{"compound": "Ta2O5", "space_group": "C2/m", "system": "(100) surface, ending in O over TaO, from the bulk band edges", "expt.": "Ta2O5 (phase not stated): electron affinity = 3.3 eV", "method": "r²SCAN", "electron affinity [eV]": 4.34}